Calculated properties

According to MACE-MPA-0+D3(BJ) (machine-learned potential), YLuNb2O8 [C2] (1/1 SL) has a GH of 67.17 GPa, a Hill-averaged Young's modulus of 175.7 GPa, a highest phonon frequency at q = 0 for the cell used in the calculation of 789.1 cm⁻¹, an isotropic Poisson ratio (VRH) of 0.308, a speed of sound (longitudinal, polycrystalline) of 6.091 km/s and a transverse elastic wave velocity in the polycrystal of 3.208 km/s.